## Cl diffusion along the Rh(111)/N-terminated WC-type TaN(0001) coincidence interface, matched at 16:13 surface cells, rotated by 13.9°, TaN strained by 1.5% and 1.5%
r²SCAN results
remark: this method missed its lab check; an idealized interface
Cl–V pair migration energy along [-101] (Rh sites): 2.00 eV
Cl–V pair migration energy along [1-21] (Rh sites): 2.00 eV